Calculated properties

| compound | symmetry | method | mean electron effective mass [electron masses] |
|---|---|---|---|
| K2CuBr5 | I4mm | r²SCAN+rVV10 | 0.89 |
| KTaSiO5 | C2/c | r2SCAN meta-GGA | 1.40 |
| HfGeS3 | Pnma | r²SCAN+rVV10 | 0.62 |
| K3Ce2ScS6 | C2/m | r²SCAN+rVV10 | 0.99 |